DFT results

compound, system, theory, remark, "energy change of the surface reaction up to the adsorbed products, without desorption [eV]", "E(adsorbed product, lowest form found) − E(reactant state) [eV]"
Ru(0001) with 1.0×10¹⁴ F/cm² on its terrace, "etch step *Ru + *F → RuF(g) (the Ru is an adatom, and takes F from the terrace), 1.01 nm² slab cell", rev-vdW-DF2//r²SCAN+rVV10, not checked against measurements; its electronic state is in doubt, 0.16, -0.76